Calculated properties

[PBEsol on r2SCAN geometries] Nb4N3 in I4/mmm, dissolved Li, rich limits set by the pure elements or spontaneous vacancies, ignoring other compounds (remark: the same calculation in r2SCAN missed its lab check): equilibrium activation energy for diffusion by the Nb vacancy mechanism, relative to its most stable site (Nb-rich limit) = 5.66 eV, equilibrium activation energy for diffusion by the Nb vacancy mechanism, relative to its most stable site (N-rich limit) = 3.62 eV